{"formula": "Na3GdCl6", "sg": "R-3, #148", "xc": "r²SCAN+rVV10", "density [g/cc]": 2.78, "formation energy with respect to competing phases [meV per atom]": 29, "cohesive energy [eV per atom]": 3.89}
{"formula": "KAs4O6(N3)", "sg": "P6/mmm, #191", "xc": "r2SCAN", "density [g/cc]": 3.49, "formation energy with respect to competing phases [meV per atom]": 99, "cohesive energy [eV per atom]": 4.11}
{"formula": "Ga2Ti7O6", "sg": "C2/m, #12", "xc": "r2SCAN", "density [g/cc]": 5.34, "formation energy with respect to competing phases [meV per atom]": -12, "cohesive energy [eV per atom]": 6.05, "DOS at the Fermi level [per eV per atom]": 0.33}
{"formula": "CdVO3", "sg": "Pnma", "xc": "r2SCAN", "density [g/cc]": 5.23, "formation energy with respect to competing phases [meV per atom]": -2, "cohesive energy [eV per atom]": 4.98}
{"formula": "Ti2NbZn", "sg": "I4/mmm", "xc": "r2SCAN", "density [g/cc]": 6.42, "formation energy with respect to competing phases [meV per atom]": 55, "cohesive energy [eV per atom]": 4.40, "DOS at the Fermi level [per eV per atom]": 0.85}
{"formula": "Na3Fe(BO3)2", "sg": "P21/c, #14", "xc": "r²SCAN+U", "density [g/cc]": 3.12, "formation energy with respect to competing phases [meV per atom]": 22}
{"formula": "Fe5B", "sg": "P-6m2, #187", "xc": "r2SCAN", "density [g/cc]": 7.24, "formation energy with respect to competing phases [meV per atom]": 318, "cohesive energy [eV per atom]": 4.72, "DOS at the Fermi level [per eV per atom]": 0.82}
{"formula": "Pr3Pd2Ge3", "sg": "Cmcm, #63", "case": "no spin", "xc": "r2SCAN", "density [g/cc]": 7.61, "DOS at the Fermi level [per eV per atom]": 0.323}
{"formula": "Ni2Zn3Si", "sg": "Fd-3m", "xc": "r2SCAN", "density [g/cc]": 7.64, "formation energy with respect to competing phases [meV per atom]": -22, "cohesive energy [eV per atom]": 3.39, "DOS at the Fermi level [per eV per atom]": 0.28}
{"formula": "cubic BaVO3", "xc": "r2SCAN", "density [g/cc]": 6.44, "formation energy with respect to competing phases [meV per atom]": 79, "cohesive energy [eV per atom]": 6.00, "DOS at the Fermi level [per eV per atom]": 0.30}
{"formula": "Sr2BeO3", "sg": "C2/c, #15", "xc": "r2SCAN", "density [g/cc]": 4.38, "formation energy with respect to competing phases [meV per atom]": 83, "cohesive energy [eV per atom]": 5.55}
{"formula": "LiAlSe2", "sg": "Pna21, #33", "xc": "r2SCAN", "density [g/cc]": 3.42, "formation energy with respect to competing phases [meV per atom]": -101, "cohesive energy [eV per atom]": 3.82}